{"compound": "double perovskite Ba2ScNbO6", "method": "DFT (r2SCAN)", "r2SCAN electronic dielectric constant": 4.76}
{"compound": "Cu2ZnSiTe2S2", "space_group": "C2", "method": "DFT (r2SCAN)", "r2SCAN electronic dielectric constant": 8.79}
{"compound": "Ti2SnO6", "space_group": "P-31m", "method": "DFT (r2SCAN)", "r2SCAN electronic dielectric constant": 5.65}
{"compound": "SrCd3O4", "space_group": "Imm2", "method": "DFT (r2SCAN)", "r2SCAN electronic dielectric constant": 4.77}
{"compound": "Ca2ScNbO6", "space_group": "P21/c", "method": "DFT (r2SCAN)", "r2SCAN electronic dielectric constant": 4.53}
{"compound": "Hg2ZnS3", "space_group": "Cmc21", "method": "DFT (r2SCAN)", "r2SCAN electronic dielectric constant": 7.60}
{"compound": "Ba3Lu2In2O9", "space_group": "R32", "method": "DFT (r2SCAN)", "r2SCAN electronic dielectric constant": 4.20}
{"compound": "Cd(H2PO2)2", "space_group": "C2/c", "method": "DFT (r2SCAN)", "r2SCAN electronic dielectric constant": 2.73}